DFT results

1. amorphous Sc0.6Ti0.4O1.7 in contact with SiGe: r2SCAN (remark: a learned potential made the glass; this method failed its lab check) density of the insulating layer 3.516 g/cm3, gate dielectric optical permittivity ε_opt 4.293
2. amorphous B0.7Nb0.3O1.8 in contact with 4H-SiC: r2SCAN (remark: a learned potential made the glass) density of the insulating layer 2.432 g/cm3, gate dielectric optical permittivity ε_opt 2.631
3. amorphous Ta0.8Ca0.2O2.2 on GaN: r2SCAN (remark: a learned potential made the glass) density of the insulating layer 6.587 g/cm3, gate dielectric optical permittivity ε_opt 3.856
4. amorphous La0.9Si0.1O1.55 in contact with Si: r2SCAN (remark: a learned potential made the glass; this method failed its lab check) density of the insulating layer 5.859 g/cm3, gate dielectric optical permittivity ε_opt 4.003
5. amorphous Hf0.8Al0.2O1.38N0.35 in contact with 4H-SiC: r2SCAN (remark: a learned potential made the glass) density of the insulating layer 8.332 g/cm3, gate dielectric optical permittivity ε_opt 4.436
6. amorphous P0.7Al0.3O1.89N0.21 in contact with GaN: r2SCAN (remark: a learned potential made the glass) density of the insulating layer 2.204 g/cm3, gate dielectric optical permittivity ε_opt 2.189
7. amorphous Zr0.9Er0.1O1.95 on 4H-SiC: r2SCAN (remark: a learned potential made the glass) density of the insulating layer 5.655 g/cm3, gate dielectric optical permittivity ε_opt 4.422
8. amorphous SixZr1−xO2 (x = 0.7) in contact with GaN: r2SCAN (remark: a learned potential made the glass) density of the insulating layer 2.932 g/cm3, gate dielectric optical permittivity ε_opt 2.623
9. amorphous Pr2Si2O7 in contact with GaN: r2SCAN (remark: a learned potential made the glass) density of the insulating layer 4.643 g/cm3, gate dielectric optical permittivity ε_opt 3.171
10. amorphous SiO0.8N0.8 in contact with InP: r2SCAN (remark: a learned potential made the glass; this method failed its lab check) density of the insulating layer 2.489 g/cm3, gate dielectric optical permittivity ε_opt 2.884
11. amorphous Hf0.6Ga0.4O1.1N0.47 on InAs: r2SCAN (remark: a learned potential made the glass; this method failed its lab check) density of the insulating layer 7.846 g/cm3, gate dielectric optical permittivity ε_opt 4.550
12. amorphous Ti0.6Zn0.4O1.37N0.15 on GaN: r2SCAN (remark: a learned potential made the glass) density of the insulating layer 4.077 g/cm3, gate dielectric optical permittivity ε_opt 4.718
13. amorphous Zr0.8Ta0.2O2.1 in contact with GaN: r2SCAN (remark: a learned potential made the glass) density of the insulating layer 5.717 g/cm3, gate dielectric optical permittivity ε_opt 4.377
14. amorphous Ga0.7La0.3O1.5 in contact with Si: r2SCAN (remark: a learned potential made the glass; this method failed its lab check) density of the insulating layer 5.318 g/cm3, gate dielectric optical permittivity ε_opt 3.570
15. amorphous Hf2La2O7 in contact with Si: r2SCAN (remark: a learned potential made the glass; this method failed its lab check) density of the insulating layer 7.391 g/cm3, gate dielectric optical permittivity ε_opt 4.081
16. amorphous InLaO3 in contact with 4H-SiC: r2SCAN (remark: a learned potential made the glass) density of the insulating layer 6.370 g/cm3, gate dielectric optical permittivity ε_opt 4.202
17. amorphous Hf0.8Mg0.2O1.8 in contact with Si: r2SCAN (remark: a learned potential made the glass; this method failed its lab check) density of the insulating layer 8.253 g/cm3, gate dielectric optical permittivity ε_opt 3.931
18. amorphous P0.7Al0.3O2.2 on GaSb: r2SCAN (remark: a learned potential made the glass; this method failed its lab check) density of the insulating layer 2.059 g/cm3, gate dielectric optical permittivity ε_opt 2.005
19. amorphous Ba0.7B0.3O1.15 in contact with Si: r2SCAN (remark: a learned potential made the glass; this method failed its lab check) density of the insulating layer 4.617 g/cm3, gate dielectric optical permittivity ε_opt 3.064
20. amorphous Zr0.8Si0.2O1.71N0.19 in contact with GaN: r2SCAN (remark: a learned potential made the glass) density of the insulating layer 4.679 g/cm3, gate dielectric optical permittivity ε_opt 4.270
21. amorphous Dy0.8Al0.2O1.5 in contact with MoS2 monolayer: r2SCAN (remark: a learned potential made the glass; this method failed its lab check) density of the insulating layer 7.389 g/cm3, gate dielectric optical permittivity ε_opt 3.602
22. amorphous Si0.9Al0.1O1.95 on SiGe3: r2SCAN (remark: a learned potential made the glass; this method failed its lab check) density of the insulating layer 2.259 g/cm3, gate dielectric optical permittivity ε_opt 2.162
23. amorphous Hf0.7Ga0.3O1.85 on SiGe3: r2SCAN (remark: a learned potential made the glass; this method failed its lab check) density of the insulating layer 7.637 g/cm3, gate dielectric optical permittivity ε_opt 3.803
24. amorphous Hf0.7Ta0.3O2.15 in contact with SiGe3: r2SCAN (remark: a learned potential made the glass; this method failed its lab check) density of the insulating layer 8.324 g/cm3, gate dielectric optical permittivity ε_opt 4.123
25. amorphous Ga1O1.09N0.27 on InP: r2SCAN (remark: a learned potential made the glass; this method failed its lab check) density of the insulating layer 5.069 g/cm3, gate dielectric optical permittivity ε_opt 3.848
26. amorphous Zr0.7Al0.3O1.85 in contact with GaN: r2SCAN (remark: a learned potential made the glass) density of the insulating layer 4.710 g/cm3, gate dielectric optical permittivity ε_opt 4.056
27. amorphous Zr0.6Si0.4O1.45N0.36 on 4H-SiC: r2SCAN (remark: a learned potential made the glass) density of the insulating layer 4.093 g/cm3, gate dielectric optical permittivity ε_opt 3.920
28. amorphous Ta0.8Mg0.2O2.2 in contact with SiGe3: r2SCAN (remark: a learned potential made the glass; this method failed its lab check) density of the insulating layer 6.544 g/cm3, gate dielectric optical permittivity ε_opt 3.766
29. amorphous Ta0.8Nb0.2O2.5 on GaN: r2SCAN (remark: a learned potential made the glass) density of the insulating layer 5.983 g/cm3, gate dielectric optical permittivity ε_opt 3.816
30. amorphous Hf0.6Ti0.4O1.45N0.36 in contact with GaN: r2SCAN (remark: a learned potential made the glass) density of the insulating layer 7.162 g/cm3, gate dielectric optical permittivity ε_opt 5.136
31. amorphous GeO2 in contact with GaN: r2SCAN (remark: a learned potential made the glass) density of the insulating layer 3.559 g/cm3, gate dielectric optical permittivity ε_opt 2.553
32. amorphous Hf0.7Sn0.3O2 on Si: r2SCAN (remark: a learned potential made the glass; this method failed its lab check) density of the insulating layer 7.950 g/cm3, gate dielectric optical permittivity ε_opt 3.957